Calculated properties

1. orthorhombic PdS2 in Pbca, two-dimensional structure, 2-layer slab: rev-vdW-DF2 E_vac − E_VBM 5.39 eV